At the SevenNet-0 (machine-learned potential) level, Ba2CaTa2O8 (R-3m) shows a formation enthalpy of -2.94 eV per atom.
According to MACE-MPA-0 (machine-learned potential), NaAuGeSe2 (P2/c) has a formation enthalpy of -0.43 eV per atom.
According to DFT (r2SCAN), Ba2Cu2MnO2Se2 (I4/mmm) has a formation enthalpy of -1.66 eV per atom.
According to r²SCAN-L, BaAgAuF6 (C2) (remark: doubtful: it includes the strain energy of another functional's geometry) has a formation enthalpy of -2.09 eV per atom.
According to r²SCAN+D3(BJ), InFBrI (R3m) has a formation enthalpy of -1.38 eV per atom.
At the LDA+SOC level, Hg3SbS4 (P-43m) (remark: doubtful: it includes the strain energy of another functional's geometry) shows a formation enthalpy of -0.05 eV per atom.
At the r²SCAN+D3(BJ)-ATM level, NaAgLi2ZrO4 (Cm) (remark: doubtful: it includes the strain energy of another functional's geometry) shows a formation enthalpy of -2.22 eV per atom.
According to DFT (r2SCAN), PbSn3Te2Se2 (Cmmm) has a formation enthalpy of -0.36 eV per atom.